Calculated properties

| crystal | symmetry | system | theory | d_min(H-Ru) [Å] | d(H–nearest ideal Ru site) [Å] | H hop length [Å] |
|---|---|---|---|---|---|---|
| Ru | P63/mmc | H migration by the interstitial mechanism, at the highest saddle for diffusion in three dimensions, H next to 3 Ru | r2SCAN | 1.66 | 1.53 | 1.68 |